Ga,Nb-codoped polar orthorhombic HfO₂ (Pca2₁) with 12.5% Ga and 12.5% Nb on the cation sites, unstressed, a single quasi-random Hf₂₄Ga₄Nb₄O₆₄ supercell, uniform P reversal in which polar and spacer layers trade places; r2SCAN (remark: not checked against measurements); polarization reversal barrier 12.2 meV per formula unit; ΔE between final and initial polarization states, E_final − E_initial, with dopants kept on their original sites 9.7 meV per formula unit; Ps = ΔP/2 along the c axis 35.4 μC/cm2
polar orthorhombic (Pca21) Hf0.5Zr0.5O2 with Al on 6.25% of the cation sites, Ce on 3.12% of the cation sites and compensating vacancies on 1.56% of the O sites, stress-free, one quasi-random Zr15Hf14Al2CeO63 cell, uniform polarization reversal with oxygen crossing the cation planes, through Pbcm; LDA (remark: not checked against measurements); polarization reversal barrier 137.6 meV per formula unit; ΔE between final and initial polarization states, E_final − E_initial, with dopants kept on their original sites 22.4 meV per formula unit; Ps = ΔP/2 along the c axis 74.2 μC/cm2
polar orthorhombic (Pca21) ZrO2 with Sr on 3.12% of the cation sites and compensating vacancies on 1.56% of the O sites, (001) film at -1% biaxial strain, one quasi-random Zr31SrO63 cell, uniform polarization reversal with the polar and spacer layers swapping roles; PBEsol (remark: not checked against measurements); polarization reversal barrier 46.7 meV per formula unit; ΔE between final and initial polarization states, E_final − E_initial, with dopants kept on their original sites 23.6 meV per formula unit; Ps = ΔP/2 along the c axis 52.5 μC/cm2
polar orthorhombic (Pca21) HfO2 with Al on 12.5% of the cation sites and compensating vacancies on 3.12% of the O sites, stress-free, one quasi-random Hf28Al4O62 cell, uniform polarization reversal with oxygen crossing the cation planes, through Pbcm; r2SCAN+rVV10 (remark: not checked against measurements; a more distorted form of the stress-free polar phase is lower); polarization reversal barrier 178.2 meV per formula unit; ΔE between final and initial polarization states, E_final − E_initial, with dopants kept on their original sites 16.1 meV per formula unit; Ps = ΔP/2 along the c axis 83.2 μC/cm2
polar orthorhombic (Pca21) ZrO2 with La on 6.25% of the cation sites, Ce on 3.12% of the cation sites and compensating vacancies on 1.56% of the O sites, stress-free, one quasi-random Zr29La2CeO63 cell, uniform polarization reversal through the tetragonal structure; PBEsol (remark: not checked against measurements); polarization reversal barrier 31.7 meV per formula unit; ΔE between final and initial polarization states, E_final − E_initial, with dopants kept on their original sites 27.1 meV per formula unit; Ps = ΔP/2 along the c axis 44.7 μC/cm2
GaN (wurtzite), Gd content 8.33% of cation sites, 0 GPa, one Ga₄₄Gd₄N₄₈ quasirandom supercell, spatially uniform +P to −P switching through P6_3/mmc; r2SCAN (remark: not checked against measurements); polarization reversal barrier 428.7 meV per formula unit; ΔE between final and initial polarization states, E_final − E_initial, with dopants kept on their original sites 0.5 meV per formula unit
AlN (wurtzite), Dy content 16.7% of cation sites, 0 GPa, one Al₄₀Dy₈N₄₈ quasirandom supercell, spatially uniform +P to −P switching through P6_3/mmc; r2SCAN (remark: not checked against measurements); polarization reversal barrier 259.4 meV per formula unit; ΔE between final and initial polarization states, E_final − E_initial, with dopants kept on their original sites 5.6 meV per formula unit; Ps = ΔP/2 along the c axis 120.8 μC/cm2
wurtzite ZnO, (0001) film at -3% biaxial strain, uniform polarization reversal through the layered hexagonal structure; RPA@r2SCAN on r2SCAN+rVV10 geometries (remark: not checked against measurements); polarization reversal barrier 501.1 meV per formula unit